Simulation summary

Formula, Symmetry, System, Functional, Result
CrB-type ThPt, -, -, MACE-MPA-0 (machine-learned potential), volume 25 Å³ per atom
Hf1 O4 Sn1, "Cmmm, #65", uniaxial [010] strain of -1%, PBE, longest distance from O to its first shell of neighbours 2.097 Å; mean transverse strain 0.111 %
Hf3 N8 Si3, "R3, #146", -, PBE, volume 12 Å³ per atom
Fe6 Ga6 Mg1, "P6/mmm, #191", -, PBEsol, theoretical band gap 0.0 eV